conversion of adsorbed CH2CHCH2 and adsorbed oxygen into adsorbed CH2CHCH and adsorbed OH on Ir(211) by rev-vdW-DF2 (remark: this method missed its lab check) => transition-state energy relative to the separately adsorbed reactants 1.75 eV
conversion of adsorbed CH2C(CH)CH2 and adsorbed oxygen into adsorbed CH2C(C)CH2 and adsorbed OH on Ru(10-15) by rev-vdW-DF2 (remark: this method missed its lab check) => transition-state energy relative to the separately adsorbed reactants 1.56 eV
reaction Al(CH3CH(CH2)CH3)3I* + Cu* → Al(CH3CH(CH2)CH3)2I* + Cu(CH3CH(CH2)CH3)* on Al-terminated θ-CuAl2(001) by rev-vdW-DF2 (remark: this method missed its lab check; the surface itself rearranges; the saddle is only one stage's, and another may be higher; DFT didn't follow the whole path; the saddle is mainly another motion than the bond's breaking) => transition-state energy relative to the separately adsorbed reactants 0.48 eV
the reaction CH2CHC* + O* → CHCHC* + OH* on Rh(111) by optB88-vdW//rev-vdW-DF2 (remark: the same calculation in rev-vdW-DF2 missed its lab check) => transition-state energy relative to the separately adsorbed reactants 1.40 eV
the reaction BCl* + H* → HCl* + B* on W(110) by r2SCAN+rVV10//rev-vdW-DF2 (remark: the same calculation in rev-vdW-DF2 missed its lab check; the path may rise further; only an estimate, as no saddle converged; the top lies below the separated reactants or products) => transition-state energy relative to the separately adsorbed reactants 0.19 eV
the reaction MoO2Cl2* + Si* → MoO2Cl* + SiCl* on Mo(111) by r2SCAN+rVV10//rev-vdW-DF2 (remark: the same calculation in rev-vdW-DF2 missed its lab check; the top lies below the separated reactants or products) => transition-state energy relative to the separately adsorbed reactants 0.63 eV
the reaction Si3H8* + Cl* → SiH3SiH2SiH2* + HCl* on Si-terminated hexagonal MoSi2(10-11) by RPBE//rev-vdW-DF2 (remark: a lower path, on which other bonds change too, may exist) => transition-state energy relative to the separately adsorbed reactants 1.74 eV
CoCl2 + SiI3 → CoCl + SiClI3 reaction with all species adsorbed on Si-terminated CoSi2(111) by rev-vdW-DF2 (remark: this method missed its lab check; further bonds break past the saddle; the top lies below the separated reactants or products) => transition-state energy relative to the separately adsorbed reactants 0.89 eV
SiH4(a) + I(a) → SiH3(a) + HI(a) on NbSi2(10-12) (Si-terminated) by RPBE//rev-vdW-DF2 (remark: a lower path, on which other bonds change too, may exist) => transition-state energy relative to the separately adsorbed reactants 1.56 eV
Ta(C2H5)(CH3)3Cl(a) + H(a) → Ta(CH3)3Cl(a) + C2H6(a) on Al3Ta(110) (Al-terminated) by optB88-vdW//rev-vdW-DF2 (remark: the same calculation in rev-vdW-DF2 missed its lab check; a lower minimum lies just before the saddle; only an estimate, as no saddle converged) => transition-state energy relative to the separately adsorbed reactants 0.54 eV
the reaction Al(C2H5)3* + ScI3* → Al(C2H5)3I* + ScI2* on Al/Sc-terminated Al3Sc(111) by r2SCAN+rVV10//rev-vdW-DF2 (remark: the same calculation in rev-vdW-DF2 missed its lab check) => transition-state energy relative to the separately adsorbed reactants 1.41 eV